{"formula": "CuIn₃", "sg": "P2₁/m, monoclinic", "xc": "r2SCAN", "volume [Å³ per atom]": 22}
{"formula": "Ge3Si3C4", "sg": "C2", "case": "Sn substituting for Si (site 3 of 3), 1 in 15", "xc": "r2SCAN+SOC", "density of states within about 0.4 eV of the Fermi level [states/eV per atom]": 0.120}
{"formula": "Ga₂PAs", "sg": "P4/mmm, tetragonal", "xc": "PBEsol", "lattice constant a [Å]": 3.684, "lattice constant c [Å]": 5.187, "density [g/cm³]": 5.788, "mean distance to the nearest neighbour [Å]": 2.593, "mean distance from Ga to its 6 nearest neighbours [Å]": 2.601}
{"formula": "Cu₄In₂Al₂S₆TeSe", "sg": "P1, triclinic", "xc": "r2SCAN", "formation energy [eV per atom]": -0.7}
{"formula": "Ti2TaSb", "sg": "P42/mmc", "case": "neutral Sb-on-Ta antisite, 32-atom cell, from the pure elements", "xc": "r2SCAN+SOC", "remark": "doubtful: it includes the strain energy of another functional's geometry", "formation energy [eV]": 0.3}
{"formula": "LaFe₃Ge₂", "sg": "P6₃/mmc, hexagonal", "case": "In substitutional on Ge, site fraction 1/12", "xc": "optPBE-vdW", "density of states within about 0.4 eV of the Fermi level [states/eV per atom]": 0.843, "spin polarisation near the Fermi level [%]": -23.15, "net spin moment of the cell [μB]": 28.27, "largest spin moment on one atom [μB]": 2.410}
{"formula": "In2TiO5", "sg": "Cmcm", "xc": "HSE06", "theoretical widest gap near the Fermi level [eV]": 4.204, "theoretical gap between filled and empty levels [eV]": 4.204}
{"formula": "GdIrIn", "sg": "P31m, trigonal", "case": "Mn substitutional on Ir (next to 6 Gd and 3 In), site fraction 1/9", "xc": "SevenNet-0 (machine-learned potential)", "substitution energy [eV]": 1.4}
{"formula": "Y2Pt", "sg": "Pnma", "case": "(001) surface, 4.4 Å film", "xc": "PBEsol", "work function [eV]": 2.6}
{"formula": "lead(II) oxide (PbO)", "sg": "I4/m, tetragonal", "case": "Bi substitutional on Pb, site fraction 1/12", "xc": "r2SCAN+rVV10", "theoretical widest gap near the Fermi level [eV]": 1.474, "theoretical gap between filled and empty levels [eV]": 0.000, "measured": "undoped PbO (α, P4/nmm): band gap = 1.96 eV (direct)"}
{"formula": "SrCu₂GeS₄", "sg": "P3₂21, trigonal", "case": "neutral S vacancy (site 2 of 2), pure-element reservoirs, 24-atom supercell", "xc": "r2SCAN+SOC", "formation energy [eV]": 2.3}
{"formula": "3R β-CuCNS", "sg": "R3m, rhombohedral", "case": "Cd substitutional on Cu, 25% Cd-doped", "xc": "PBEsol+D3(BJ)", "remark": "doubtful", "net spin moment of the cell [μB]": 0.000, "largest spin moment on one atom [μB]": 0.000}